Simulation summary

When Ge diffusion along the symmetrical [1-10] tilt boundary (Σ = 3, (111) boundary plane) in face-centred cubic Cu is calculated with PBEsol (remark: the same calculation in r2SCAN missed its lab check), the migration barrier of the Ge_Cu–V_Cu complex in the [1-10] direction is 0.83 eV and the migration barrier of the Ge_Cu–V_Cu complex in the [11-2] direction is 0.83 eV. We ran r²SCAN on Ge interface diffusion at the Cu(111) ∥ TaN(0001) CSL interface (WC-type TaN, N termination) (commensurate 4:3 interface supercell, rotated 30°, TaN strained -0.6%/-0.6%) (remark: this method missed its lab check; an idealized interface) and found that its migration barrier of the Ge_Cu–V_Cu complex in the [-101] direction is 0.98 eV and its migration barrier of the Ge_Cu–V_Cu complex in the [1-21] direction is 0.98 eV.